1. Y₂Pt₂O₇ [Fd-3m]: r2SCAN, at 300 K with vibrations vibrationally corrected r²SCAN volume at room temperature 12.12 A^3/atom